DFT results

Q: What does r2SCAN give for LaNiC2 (I41md)?
A: The bulk elastic modulus is 134 GPa.

Task: estimate the r²SCAN+rVV10 result for Hg6B8O15 (P2/c, monoclinic).
Answer: bulk elastic modulus 40 GPa

Task: estimate the r2SCAN result for NiZr2S4 (Cm).
Answer: bulk elastic modulus 78 GPa

Task: estimate the r2SCAN result for GdNb2BeB5 (P63/mmc).
Answer: bulk elastic modulus 224 GPa

Task: estimate the r²SCAN+rVV10 result for NaBiTi2O6 (P4mm, tetragonal).
Answer: bulk elastic modulus 86 GPa

Q: What does r2SCAN give for TiVNi (Cmcm, orthorhombic) (spin polarisation off)?
A: The bulk elastic modulus is 181 GPa.

Q: What does r2SCAN give for ThSi (Cmcm, orthorhombic)?
A: The bulk elastic modulus is 100 GPa.

Q: What does r2SCAN give for L12 TiCo3 (Pm-3m, cubic) (spin polarisation off)?
A: The bulk elastic modulus is 239 GPa.

Q: What does r2SCAN give for SrBe3O4 (P-62c)?
A: The bulk elastic modulus is 148 GPa.

Task: estimate the PBE result for V5Ga2Ge (I4/mcm, tetragonal) (spin polarisation off).
Answer: bulk elastic modulus 165 GPa

Q: What does r²SCAN+rVV10 give for HgIBr (P2_12_12_1, orthorhombic)?
A: The bulk elastic modulus is 11 GPa.

Q: What does r²SCAN+rVV10 give for SeO2 (Cmce, orthorhombic)?
A: The bulk elastic modulus is 23 GPa.